| formula | symmetry | theory | remark | formation energy [eV/atom] |
|---|---|---|---|---|
| Ag<sub>2</sub>Ca<sub>2</sub>ClITe<sub>2</sub> | C2/m | DFT (LDA) | doubtful: it includes the strain energy of another functional's geometry | -1.3 |